Computed values

[DFT-r2SCAN] CsCo₂S₂ (I4/mmm) (remark: the magnetic order is undecided): net magnetization = 0.00 μB/atom
[DFT-r2SCAN] Sr₂CuO₂F₂ (I4/mmm): mass density = 5.11 g/cm³, E_coh = 5.04 eV/atom
[r2SCAN+U] Sr₄NiTaO₈ (Imma): enthalpy of formation = -2.91 eV/atom
[DFT-PBE] HfRh (Cmcm): net magnetization = 0.00 μB/atom
[r2SCAN+rVV10] Ni(NH₃)₂I₂ (diamminenickel(II) iodide) (C2/m): enthalpy of formation = -0.46 eV/atom; vs experiment: Ni(NH3)2I2 (phase not stated): formation enthalpy = -350 kJ/mol (single crystal)
[DFT-r2SCAN] Dy₄MgBi₅ (P3̄m1): atomic volume = 30.8 Å³ per atom
[DFT-PBE] Lu₄Os₇Ge₆ (Im3̄m): mass density = 14.31 g/cm³, E_coh = 6.15 eV/atom, DOS at EF = 0.97 per eV per atom
[DFT-HSE06] PbAu2F8 (I4/m): computed band-gap energy = 3.77 eV